Calculations on YbIrF₇ (space group P2₁) with r2SCAN yield an electron density of states mass of 16 m_e, an effective density of conduction states at 300 K of 1.6e+21 per cm³, a distance to the next conduction band of its spin of 0.00 eV, a distance to the conduction bottom of the other spin of 2.76 eV, a hole mass of 28 m_e and a hole density of states mass of 10 m_e.

With r2SCAN+U, we obtain for Bi2ZnMnO6 (space group P4mm) an electron density of states mass of 1.6 m_e, an effective density of conduction states at 300 K of 5.3e+19 per cm³, a distance to the next conduction band of its spin of 1.30 eV, a hole mass of 1.1 m_e, a hole density of states mass of 3.9 m_e and an effective density of valence states at 300 K of 1.9e+20 per cm³.